DFT results

With r²SCAN+rVV10, we obtain for amorphous Si0.7Zr0.21B0.09O1.52N0.29 (remark: a learned potential made the glass) a minimum thermal conductivity at room temperature (Cahill-Pohl model) of 1.1 W/(m K), a Cahill–Pohl κ_min in the high-temperature limit of 1.2 W/(m K), a longitudinal acoustic (LA) sound velocity vLA of 5.82 km s⁻¹ and a shear-wave velocity VS of 3.40 km s⁻¹. Calculations on amorphous (In2O3)0.538(HfO2)0.462 with r²SCAN+rVV10 (remark: a learned potential made the glass) yield a minimum thermal conductivity at room temperature (Cahill-Pohl model) of 0.84 W/(m K), a Cahill–Pohl κ_min in the high-temperature limit of 0.92 W/(m K), a longitudinal acoustic (LA) sound velocity vLA of 4.60 km s⁻¹ and a shear-wave velocity VS of 2.34 km s⁻¹. With r²SCAN+rVV10, we obtain for amorphous Si66N34 (mass density 2.551 g cm⁻³) (remark: a learned potential made the glass) a minimum thermal conductivity at room temperature (Cahill-Pohl model) of 1.3 W/(m K), a Cahill–Pohl κ_min in the high-temperature limit of 1.7 W/(m K), a longitudinal acoustic (LA) sound velocity vLA of 8.71 km s⁻¹ and a shear-wave velocity VS of 5.12 km s⁻¹. With r²SCAN+rVV10, we obtain for amorphous As19Ge6Se75 (remark: a learned potential made the glass; its conductivities tend to be high) a minimum thermal conductivity at room temperature (Cahill-Pohl model) of 0.25 W/(m K), a Cahill–Pohl κ_min in the high-temperature limit of 0.25 W/(m K), a longitudinal acoustic (LA) sound velocity vLA of 2.10 km s⁻¹ and a shear-wave velocity VS of 1.13 km s⁻¹. Calculations on amorphous Hf0.59Al0.41O0.74N0.71 with r²SCAN+rVV10 (remark: a learned potential made the glass) yield a minimum thermal conductivity at room temperature (Cahill-Pohl model) of 1.1 W/(m K), a Cahill–Pohl κ_min in the high-temperature limit of 1.2 W/(m K), a longitudinal acoustic (LA) sound velocity vLA of 5.66 km s⁻¹ and a shear-wave velocity VS of 3.01 km s⁻¹. Calculations on amorphous Ta74Si18Ge8 oxide with r²SCAN+rVV10 (remark: a learned potential made the glass) yield a minimum thermal conductivity at room temperature (Cahill-Pohl model) of 0.76 W/(m K), a Cahill–Pohl κ_min in the high-temperature limit of 0.82 W/(m K), a longitudinal acoustic (LA) sound velocity vLA of 4.05 km s⁻¹ and a shear-wave velocity VS of 2.33 km s⁻¹. Calculations on amorphous (Al2O3)0.449(HfO2)0.551 with r²SCAN+rVV10 (remark: a learned potential made the glass) yield a minimum thermal conductivity at room temperature (Cahill-Pohl model) of 1.2 W/(m K), a Cahill–Pohl κ_min in the high-temperature limit of 1.4 W/(m K), a longitudinal acoustic (LA) sound velocity vLA of 5.91 km s⁻¹ and a shear-wave velocity VS of 3.20 km s⁻¹. With r²SCAN+rVV10, we obtain for amorphous Hf88Y12 oxide (remark: a learned potential made the glass) a minimum thermal conductivity at room temperature (Cahill-Pohl model) of 0.91 W/(m K), a Cahill–Pohl κ_min in the high-temperature limit of 1.0 W/(m K), a longitudinal acoustic (LA) sound velocity vLA of 4.79 km s⁻¹ and a shear-wave velocity VS of 2.49 km s⁻¹. With r²SCAN+rVV10, we obtain for amorphous Si47Te27Se26 (remark: a learned potential made the glass; its conductivities tend to be high) a minimum thermal conductivity at room temperature (Cahill-Pohl model) of 0.36 W/(m K), a Cahill–Pohl κ_min in the high-temperature limit of 0.36 W/(m K), a longitudinal acoustic (LA) sound velocity vLA of 2.96 km s⁻¹ and a shear-wave velocity VS of 1.70 km s⁻¹. Calculations on amorphous Ge11As19Se70 (at.%) with r²SCAN+rVV10 (remark: a learned potential made the glass; its conductivities tend to be high) yield a minimum thermal conductivity at room temperature (Cahill-Pohl model) of 0.24 W/(m K), a Cahill–Pohl κ_min in the high-temperature limit of 0.24 W/(m K), a longitudinal acoustic (LA) sound velocity vLA of 2.07 km s⁻¹ and a shear-wave velocity VS of 1.09 km s⁻¹. Calculations on amorphous Ge42As28Se30 (at.%) with r²SCAN+rVV10 (remark: a learned potential made the glass; its conductivities tend to be high) yield a minimum thermal conductivity at room temperature (Cahill-Pohl model) of 0.41 W/(m K), a Cahill–Pohl κ_min in the high-temperature limit of 0.43 W/(m K), a longitudinal acoustic (LA) sound velocity vLA of 3.12 km s⁻¹ and a shear-wave velocity VS of 1.77 km s⁻¹. With r²SCAN+rVV10, we obtain for amorphous As13Sb10Te53Se24 (at.%) (remark: a learned potential made the glass; its conductivities tend to be high) a minimum thermal conductivity at room temperature (Cahill-Pohl model) of 0.23 W/(m K), a Cahill–Pohl κ_min in the high-temperature limit of 0.24 W/(m K), a longitudinal acoustic (LA) sound velocity vLA of 2.15 km s⁻¹ and a shear-wave velocity VS of 1.13 km s⁻¹. Calculations on amorphous (Ga2O3)0.305(Ta2O5)0.258(HfO2)0.438 with r²SCAN+rVV10 (remark: a learned potential made the glass) yield a minimum thermal conductivity at room temperature (Cahill-Pohl model) of 0.86 W/(m K), a Cahill–Pohl κ_min in the high-temperature limit of 0.95 W/(m K), a longitudinal acoustic (LA) sound velocity vLA of 4.61 km s⁻¹ and a shear-wave velocity VS of 2.37 km s⁻¹. With r²SCAN+rVV10, we obtain for amorphous Si35Se65 (at.%) (remark: a learned potential made the glass; its conductivities tend to be high) a minimum thermal conductivity at room temperature (Cahill-Pohl model) of 0.28 W/(m K), a Cahill–Pohl κ_min in the high-temperature limit of 0.29 W/(m K), a longitudinal acoustic (LA) sound velocity vLA of 2.40 km s⁻¹ and a shear-wave velocity VS of 1.34 km s⁻¹. With r²SCAN+rVV10, we obtain for amorphous Si62Mg17Y11Al10 oxynitride with 56% N (remark: a learned potential made the glass) a minimum thermal conductivity at room temperature (Cahill-Pohl model) of 1.4 W/(m K), a Cahill–Pohl κ_min in the high-temperature limit of 1.8 W/(m K), a longitudinal acoustic (LA) sound velocity vLA of 7.78 km s⁻¹ and a shear-wave velocity VS of 4.38 km s⁻¹. Calculations on amorphous Si0.56Mg0.44O0.65N0.6 with r²SCAN+rVV10 (remark: a learned potential made the glass) yield a minimum thermal conductivity at room temperature (Cahill-Pohl model) of 1.4 W/(m K), a Cahill–Pohl κ_min in the high-temperature limit of 1.9 W/(m K), a longitudinal acoustic (LA) sound velocity vLA of 8.13 km s⁻¹ and a shear-wave velocity VS of 4.55 km s⁻¹.